DFT results

Within hybrid DFT (HSE06), ZrTiNb2N4 (Pmmm) (on the lattice of ZrTiV2N4) is found to have an average DOS within approximately ±0.2 eV of the Fermi level of 0.337 states/eV per atom.

Al2 Ga1 In1 N4 (Amm2) was studied in PET-OMAD-S (machine-learned potential), where its ΔE$_{f}$ equals -0.84 eV atom⁻¹.

Within rMS-RPBEl, Ga$_{3}$PSb$_{2}$ (I$\bar{4}$m2) (0.5 GPa) is found to have a computed bandgap of 0.22 eV.

Within optB88-vdW, zirconium disulphide (R$\bar{3}$m) (in the ZrSe$_{2}$ lattice) is found to have a lowest zone-center optical phonon frequency (negative if imaginary) of 124.5 1/cm.

Within DFT (r2SCAN), NbPt$_{5}$ (P2/m) is found to have a lattice constant a of 3.940 Å, a unit cell dimension b of 4.007 Å, a lattice parameter c of 6.233 Å, a D$_{calc}$ of 19.00 g cm⁻³, an average nearest-neighbour interatomic distance of 2.742 Å and an average distance from Nb to its 12 nearest neighbors of 2.775 Å.

Within rev-vdW-DF2, Li2ScBiTe4 (P2/m) is found to have a bulk modulus B of 36 GPa.

Zn$_{2}$Si$_{2}$AsP$_{3}$ (C2) was studied in r2SCAN50, where its computed bandgap equals 3.98 eV.

wurtzite-stannite Cu$_{2}$CdSiSe$_{4}$ (applied [100]–[001] shear of +6.75%) was studied in hybrid DFT (HSE06), where its lowest zone-center optical phonon frequency (negative if imaginary) equals 43.13 1/cm.

Sc3As2S (Immm) (-3% biaxial strain in the (100) plane) was studied in PET-MAD-S 1.6 (machine-learned potential), where its lowest zone-center optical phonon frequency (negative if imaginary) equals 109.6 1/cm.

WAlO$_{4}$ (Cmmm) (biaxial ε$_{∥}$ = +3.6%, (010) plane) was studied in DFT (r2SCAN), where its computed bandgap equals 0.00 eV.

Within BEEF-vdW, Y$_{3}$PdLiAg (I4/mmm) is found to have an average DOS within approximately ±0.4 eV of the Fermi level of 0.887 states/eV per atom and an alloy formation enthalpy from the P4/mmm parent compounds Y$_{3}$PdAg$_{2}$ and Y$_{3}$PdLi$_{2}$ of -11.46 meV/atom.

Within hybrid DFT (HSE06), Y$_{2}$AgAuTe (P$\bar{6}$m2) (3 GPa) is found to have a mean atomic volume of 25.5 A^3/atom.

Within HSE06+D3(BJ), ZrTe$_{2}$S$_{6}$ (C2/m) ((001) biaxial strain, ε$_{∥}$ = -3%, ε$_{⊥}$ = 0) (remark: without LO-TO splitting) is found to have a highest Γ-point phonon frequency of 338 1/cm.

Sr5CaO6 (C2/m) was studied in DFT (PBEsol) (remark: without LO-TO splitting), where its highest Γ-point phonon frequency equals 434 1/cm.

CaNiSi$_{3}$ (I4mm) was studied in DFT (PBEsol) (remark: without LO-TO splitting), where its highest Γ-point phonon frequency equals 387 1/cm.

InAl3P2Sb2 (C2) was studied in DFT (PBEsol), where its mean atomic volume equals 25.5 A^3/atom.

CsBi2F7 (Cmmm) (-0.75% uniaxial strain along [001]) was studied in SOGGA, where its computed minimum direct band gap equals 3.674 eV.

Within DFT (r2SCAN), Ca4Sn6AlZn (P1) is found to have a computed bandgap of 0.00 eV.

GePb5C2 (R3m) was studied in DFT (r2SCAN), where its D$_{calc}$ equals 9.199 g cm⁻³, its average nearest-neighbour interatomic distance equals 2.494 Å, its lattice constant a equals 3.721 Å, its lattice parameter c equals 51.17 Å and its mean radius of the first coordination shell around the lead site equals 2.934 Å.

CaMg2Sb2 (P-3m1) (+1.5% uniaxial strain along [11-20], other dimensions held) was studied in PET-OMat-S (machine-learned potential), where its E$_{strain}$ equals 1.517 meV/atom and its uniaxial stress (tension positive) equals 1.114 GPa.

Within rVV10, Sb$_{2}$Se$_{2}$Te (R$\bar{3}$m) (uniaxial [11$\bar{2}$0] strain of -3%, laterally clamped) is found to have an E$_{strain}$ of 7.114 meV/atom and a uniaxial stress (tension positive) of -2.613 GPa.

ordered Mg$_{0.4}$Zn$_{0.6}$O (I4/mmm) (biaxial ε$_{∥}$ = +2%, (001) plane) was studied in PET-OMAD-S+D3(BJ) (machine-learned potential), where its mean atomic volume equals 9.6 A^3/atom.

Sr$_{2}$MnZnO$_{2}$Se$_{2}$ (Cm) was studied in hybrid DFT (HSE06), where its maximum site-projected spin moment equals 4.041 μB.

Within DFT (r2SCAN), ordered GaP$_{0.2}$As$_{0.8}$ (I$\bar{4}$) (in the In$_{5}$PAs$_{4}$ lattice) is found to have an average nearest-neighbour interatomic distance of 2.600 Å and a ⟨d⟩ from the Ga site to its 4 NNs of 2.628 Å.

CaScZn$_{4}$ (Pmmm) (biaxial ε$_{∥}$ = -2%, (001) plane) was studied in DFT (r2SCAN), where its lattice constant a equals 3.271 Å, its unit cell dimension b equals 4.304 Å, its lattice parameter c equals 7.781 Å, its D$_{calc}$ equals 5.252 g cm⁻³, its average nearest-neighbour interatomic distance equals 2.656 Å and its shortest bond length from Ca to its first coordination sphere equals 3.038 Å.

L12 Fe$_{3}$Pt (Pm$\bar{3}$m) ((111) biaxial strain, ε$_{∥}$ = +3%, ε$_{⊥}$ = 0) was studied in hybrid DFT (HSE06), where its computed bandgap equals 0.00 eV.

Within SevenNet-l3i5 (machine-learned potential), HfCo$_{2}$In (Fm$\bar{3}$m) is found to have a lowest zone-center optical phonon frequency (negative if imaginary) of 97.60 1/cm.

Within MS1, ScHfAl$_{4}$ (F$\bar{4}$3m) is found to have a mean atomic volume of 17.6 A^3/atom.

Li$_{2}$Pb$_{2}$Se$_{3}$ (C2/m) was studied in DFT (PBEsol), where its hole effective mass m$_{h}$* harmonically averaged over directions equals 0.534 m0, its isotropic shear modulus μ (Hill approximation) equals 15.33 GPa, its VRH Young's modulus equals 37.73 GPa, its highest Γ-point phonon frequency of the simulation cell equals 368.9 1/cm, its Poisson's ratio (Hill) equals 0.231 and its aggregate compressional wave velocity V$_{P}$ equals 2.613 km s⁻¹.

Within DFT (PBEsol), MnAu2Ga (Fm-3m) is found to have a lowest zone-center optical phonon frequency (negative if imaginary) of 84.16 1/cm.

Cu$_{2}$CdGeSeTe$_{3}$ (Cm) (biaxial ε$_{∥}$ = +1.5%, (001) plane) was studied in DFT (r2SCAN) (remark: without LO-TO splitting), where its highest Γ-point phonon frequency equals 231 1/cm.

indium orthophosphate (I$\bar{4}$) was studied in WC, where its electron effective mass equals 0.84 m0.